First-principles data

When the reaction Rh(acac)(cod)* → Rh(acac)* + cod* on Rh(111) precovered with 15.9 Zn per nm² (1.57 nm² cell, acac: acetylacetonate, cod: 1,5-cyclooctadiene) is calculated with r²SCAN+rVV10//rev-vdW-DF2 (remark: the same calculation in rev-vdW-DF2 missed its lab check on clean surfaces' barriers; only an estimate, as no saddle converged; the slab's lower magnetic state isn't used), the activation barrier from the adsorbed reactant is 1.35 eV and the energy of the transition state relative to the gas-phase reactant is 0.31 eV.
We ran RPBE//rev-vdW-DF2 on the reaction Ni(dmap)2* → Ni(dmap)* + dmap* on Ni/Si-terminated NiSi(111) precovered with 7.8 Ni per nm² (1.54 nm² cell, dmap: 1-dimethylamino-2-propoxide) (remark: the barrier may be too high, as the path starts above the reactants' lowest state; DFT didn't follow the whole path) and found that its activation barrier from the adsorbed reactant is 0.31 eV and its energy of the transition state relative to the gas-phase reactant is -0.62 eV.
We ran r²SCAN+rVV10//rev-vdW-DF2 on the reaction CH2CCHC* → CH2C* + CHC* on Ir(111) precovered with 3.9 C per nm² (1.03 nm² cell) (remark: the same calculation in rev-vdW-DF2 missed its lab check on clean surfaces' barriers; the layer rearranges into a higher form than its reference, and a lower one may exist; the search may have missed a lower arrangement of the layer) and found that its activation barrier from the adsorbed reactant is 1.68 eV, its reverse activation barrier from the separately adsorbed products is 1.14 eV and its energy of the transition state less that on the clean surface, both relative to the gas is 1.07 eV.
We ran r²SCAN+rVV10//rev-vdW-DF2 on the reaction Ru(C6H6)(chd)* → Ru(cyclo[CH2CHCHCHCHCH])(C6H6)* + H* on Al-terminated RuAl(100) precovered with 1.9 CH3CH(CH2)CH3 per nm² (1.61 nm² cell, chd: 1,3-cyclohexadiene) (remark: the same calculation in rev-vdW-DF2 missed its lab check on clean surfaces' barriers) and found that its activation barrier from the adsorbed reactant is 0.95 eV and its energy of the transition state relative to the gas-phase reactant is 0.28 eV.
When the dissociation of adsorbed CH₂CNCCH₂ into adsorbed CH₂CNCCH and H on the Co/Si-terminated CoSi₂(110) surface is calculated with r²SCAN+rVV10//rev-vdW-DF2 (remark: the same calculation in rev-vdW-DF2 missed its lab check), the activation barrier from the adsorbed reactant is 0.85 eV.
When the reaction Ru(dmpd)2* → Ru(dmpd)* + dmpd* on Ru(10-15) precovered with 5.9 CO per nm² (1.69 nm² cell, dmpd: 2,4-dimethylpentadienyl) is calculated with rev-vdW-DF2 (remark: this method missed its lab check on clean surfaces' barriers; a lower path may have been missed; DFT didn't follow the whole path), the activation barrier from the adsorbed reactant is 0.17 eV.
When the step SiI₃CH₃* → CH₃* + SiI₃* on the tetragonal polymorph of MoSi₂, (110) facet, Mo/Si-terminated is calculated with rev-vdW-DF2 (remark: this method missed its lab check; a much lower path may exist), the activation barrier from the adsorbed reactant is 1.82 eV and the energy of the transition state relative to the gas-phase reactant is -1.10 eV.
We ran optB88-vdW//rev-vdW-DF2 on CH₃NH₂(ads) → CH₃NH(ads) + H(ads) on the Pt(111) surface (remark: the same calculation in rev-vdW-DF2 missed its lab check) and found that its activation barrier from the adsorbed reactant is 1.33 eV and its energy of the transition state relative to the gas-phase reactant is -0.10 eV.